DFT results

RPBE on r2SCAN geometries predicts that Li in solid solution in Al<sub>2</sub>Au (Fm-3m, #225) (chemical potentials bounded by the elemental phases or spontaneous vacancy formation, competing compounds not considered) (remark: the same calculation in r2SCAN missed its lab check) has an Au-rich equilibrium activation enthalpy of diffusion via V_Al, with its most stable site as the zero of energy of 1.72 eV and an Al-rich equilibrium activation enthalpy of diffusion via V_Al, with its most stable site as the zero of energy of 2.35 eV.
r2SCAN predicts that Sb in solid solution in Al<sub>2</sub>Pt (Fm-3m, #225) (chemical potentials bounded by the elemental phases or spontaneous vacancy formation, competing compounds not considered) (remark: this method missed its lab check) has a Pt-rich equilibrium activation enthalpy of diffusion via V_Al, with its most stable site as the zero of energy of 2.08 eV and an Al-rich equilibrium activation enthalpy of diffusion via V_Al, with its most stable site as the zero of energy of 4.94 eV.
optB86b-vdW on r2SCAN geometries gives dissolved Sb in CuAl2 (I4/mcm) (rich limits set by the pure elements or spontaneous vacancies, ignoring other compounds) (remark: the same calculation in r2SCAN missed its lab check; this route is in doubt) a Cu-rich equilibrium activation enthalpy of diffusion via V_Al, with its most stable site as the zero of energy of 1.57 eV and an Al-rich equilibrium activation enthalpy of diffusion via V_Al, with its most stable site as the zero of energy of 1.81 eV.